First-principles data

Within MACE-MPA-0 (machine-learned potential), Sc5MnCu4 (space group P4/mmm, No. 123) is found to have a second-order elastic constant C44 of 42.54 GPa, a Hill-averaged Poisson ratio of 0.252, an aggregate compressional wave velocity V_P of 4.835 km/s, a polycrystalline transverse sound velocity of 2.783 km/s and a θ_D from elastic constants of 355.2 K. A neutral In vacancy (V_{In}) in ordered BaIn0.5Ga1.5 (space group Fmmm, No. 69) (24-atom cell) was studied in r2SCAN, where its average displacement of first-nearest-neighbor atoms away from the defect site equals 0.146 angstrom and its maximum host-atom displacement equals 0.168 angstrom. Within MACE-MPA-0 (machine-learned potential), a (110)-oriented surface of TiVC (space group I-42d, No. 122) (9.7 Å film) is found to have a surface energy of 2.9 J/m^2. Within r2SCAN, a (110)-oriented surface of TiCo2Si (space group Fm-3m, No. 225) (4.0 Å film) (remark: doubtful) is found to have a net magnetization of 0.2 Bohr magnetons per atom.